Calculated properties

Na3YBr6 (Fm-3m), at 2 GPa
functional: PBE0@PBE
calculated E<sub>gap</sub>: 4.95 eV